First-principles data

* CoGeF4 in No. 31: PBEsol net spin moment 0.50 Bohr magnetons per atom
* InGaCuO4 in No. 160: r²SCAN-L net spin moment 0.14 Bohr magnetons per atom
* CuV2O6 (copper(II) metavanadate) in No. 2: TASK net spin moment 0.11 Bohr magnetons per atom
* Fe4Ni5 in No. 139: r²SCAN net spin moment 1.72 Bohr magnetons per atom